DFT results

Task: estimate the HISS result for Mn2FeB2 (space group P4/mbm).
Answer: N(E) within ~0.2 eV of EF 0.296 states/eV per atom, spin polarization near the Fermi level -19.57 % and max. atomic spin moment ms 3.171 μB

Task: estimate the PBEsol result for the Y₂Co₃Ge(101̄0) surface (space group P6₃/mmc, No. 194) (d_slab = 13.4 Å).
Answer: total magnetic moment per atom 0.1 Bohr magnetons per atom

Q: What does r²SCAN give for KScSe₂ (space group R3̄m, No. 166)?
A: The cell length a is 3.995 Å and the unit-cell parameter c is 22.66 Å.

Task: estimate the PET-MAD-S 1.6 (machine-learned potential) result for a Hg(Zn) center in Pt₅PdZn₂ (space group Pbam, No. 55) (1 out of 8).
Answer: substitution energy E_sub 1.6 eV